InAl5Sb6 (Pm)
functional: DFT-HSE06
calculated widest gap near the Fermi level: 1.647 eV
calculated gap between filled and empty levels: 1.647 eV